{"compound": "In-Ga-Zn oxide (amorphous, 1:4:1 metal atomic ratio)", "system": "O atom (bonded to 2 Ga and 2 Zn at 1.89 to 2.20 Å), defect-free, quenched sample 8", "method": "r2SCAN", "remark": "such values missed their lab check; a learned potential made the glass", "quadrupole coupling C_Q of ¹⁷O [MHz]": -1.59, "field-gradient asymmetry η": 0.23}
{"compound": "a-In-Ga-O (cation ratio In:Ga = 1:5)", "system": "O atom (bonded to 1 In and 2 Ga; 3.34 Å from the defect) at interstitial H (charge +1; as a hydroxyl; nearest metals Ga at 2.3 Å, In at 2.4 Å, Ga at 2.5 Å, In at 2.7 Å and Ga at 2.8 Å)", "method": "LAK on r2SCAN geometries", "remark": "such values missed their lab check; a learned potential made the glass", "quadrupole coupling C_Q of ¹⁷O [MHz]": 3.68}
{"compound": "a-Ga-Zn-O (cation ratio Ga:Zn = 5:1)", "system": "O atom (bonded to 3 Ga; 2.69 Å from the defect) at an O vacancy (charge +2; the missing O was bonded to 3 Ga; nearest metals Ga at 2.0 Å, Ga at 2.1 Å, Ga at 2.7 Å, Ga at 2.9 Å and Ga at 3.3 Å)", "method": "LAK on r2SCAN geometries", "remark": "such values missed their lab check; a learned potential made the glass; includes a lasting rearrangement of the glass", "quadrupole coupling C_Q of ¹⁷O [MHz]": 5.61}
{"compound": "In-Ga-Zn oxide (amorphous, 2:3:1 metal atomic ratio)", "system": "O atom (bonded to 2 In and 2 Zn; 3.74 Å from the defect) at an O vacancy (charge +2; the missing O was bonded to 1 In and 2 Ga; nearest metals Ga at 1.9 Å, In at 2.0 Å, Ga at 2.2 Å, In at 2.9 Å and Ga at 3.6 Å)", "method": "r2SCAN", "remark": "such values missed their lab check; a learned potential made the glass; includes a lasting rearrangement of the glass", "quadrupole coupling C_Q of ¹⁷O [MHz]": -1.98, "field-gradient asymmetry η": 0.84}